Computed values

According to r2SCAN with HSE06 band edges, indium substituting for zinc (In(Zn)) in 6H-zinc sulfide (2b site (1/3, 2/3, 0.17), under the growth conditions most favorable for the defect) (remark: further charges may be stable) has a formation energy with Fermi level in mid gap of 0.16 eV.